{"compound": "Hf2SSe2Te", "space_group": "Pm", "system": "sheet, 2 layers", "method": "rev-vdW-DF2", "remark": "doubtful", "ionization energy [eV]": 5.03}
{"compound": "Sc3AlN4", "space_group": "R-3m", "system": "(11-20) surface, 7.8 Å film", "method": "PBEsol", "surface energy per unit area [J/m²]": 2.91}
{"compound": "1T-PtSe₂", "space_group": "P-3m1, trigonal", "system": "nanosheet, 1L", "method": "r2SCAN", "ionization energy [eV]": 5.95}
{"compound": "wolframite-type MoMnO₄", "method": "PBEsol+U", "maximum spin magnetic moment on a single atom [μB]": 4.362}
{"compound": "Ba4S3O", "space_group": "Pm-3m", "method": "LDA", "remark": "doubtful: it includes the strain energy of another functional's geometry", "ΔEf [eV/atom]": -2.22}
{"compound": "ordered Sn₀.₂₅Si₀.₇₅O₂", "space_group": "Cmmm, orthorhombic", "system": "neutral O monovacancy (VO) (next to 3 Si), supercell of 24 atoms", "method": "r2SCAN", "avg. 1NN radial relaxation around the defect (+ outward, − inward) [Å]": 0.000, "largest displacement of a host atom [Å]": 0.141}
{"compound": "Nb₅HfN₆", "space_group": "P-6m2, hexagonal", "method": "PBEsol", "D(E) averaged from about 0.4 eV below to about 0.4 eV above EF [states/eV per atom]": 0.240, "GH [GPa]": 200.0, "modulus of elasticity (Hill average) [GPa]": 499.6, "elastic constant C11 [GPa]": 600.7, "elastic constant C12 [GPa]": 215.4, "elastic constant C13 [GPa]": 175.1}
{"compound": "Li2AuGa", "space_group": "F-43m", "system": "(110) surface, 6.5 Å film", "method": "r2SCAN", "D(E) averaged from about 0.2 eV below to about 0.2 eV above EF [states/eV per atom]": 0.392}
{"compound": "Na2BrCl", "space_group": "P4/mmm", "system": "neutral Cl-on-Br antisite, 32-atom cell, from the pure elements", "method": "PBEsol", "ΔEf [eV]": -0.36}
{"compound": "WSeTe", "space_group": "P-6m2, hexagonal", "system": "As dopant on a Se site (AsSe), site fraction 1/8", "method": "PBE", "computed energy of the lowest unoccupied state relative to the highest occupied state [eV]": 0.000}
{"compound": "ordered Hf₀.₅Zr₀.₅N", "space_group": "P-6m2, hexagonal", "system": "Na dopant on a Hf site (NaHf), x_Na = 11.1%", "method": "PBE", "a-axis length [Å]": 3.175, "c lattice constant [Å]": 5.473, "average distance from the impurity site to the 6 nearest atoms [Å]": 2.377, "change in average atomic volume [%]": 0.289}
{"compound": "TaZrS4", "space_group": "P2/m", "method": "r2SCAN+D3(BJ)", "D(E) averaged from about 0.4 eV below to about 0.4 eV above EF [states/eV per atom]": 0.364}